DFT results

monoclinic HfO2(-111) hydroxylated to 2.3 bridged and 2.3 terminal OH groups/nm², surface O atom (bonded to H and Hf, and to Fe of the adsorbate; accepting an H bond from O; 0.1 Å above the adsorbate-free surface's top heavy atom) beside the adsorbed product of the step Fe(CO)5 → Fe(CO)4* + CO, coverage 0.76 per nm²; r²SCAN+rVV10 (remark: the product may have lower forms); bond length O-H 0.97 Å; bond length O-Hf 2.21 Å; bond length O-Fe (to the adsorbate) 2.06 Å; hydrogen-bond length from H to its acceptor (accepted from O) 1.81 Å
clean wz-ZnO(10-10) surface, surface O atom (bonded to H and 3 Zn; donating an H bond to S; 0.1 Å below the adsorbate-free surface's top heavy atom) beside reacted EtSH (split into C2H5S (on Zn) and H (on O)), coverage 0.75 per nm²; r²SCAN+rVV10 (remark: other products may be lower); bond length O-H 1.01 Å; shortest bond length O-Zn 1.92 Å; longest bond length O-Zn 2.04 Å; hydrogen-bond length from H to its acceptor (donated to S) 2.05 Å
α-cristobalite SiO2(101) slab terminated by 2.4 Me3SiO and 2.4 OH groups per nm² of surface, O atom (in a molecule with no bond to the surface; bonded to 2 H; accepting an H bond from O, donating 2 H bonds to O) of intact adsorbed H2O, coverage 0.61 per nm²; r²SCAN+rVV10 (remark: one of several forms of this termination); bond length O-H 0.97 Å; hydrogen-bond length from H to its acceptor (accepted from O) 1.66 Å; shortest hydrogen-bond length from H to its acceptor (donated to O) 1.87 Å; height above the adsorbate-free surface's top heavy atom -2.0 Å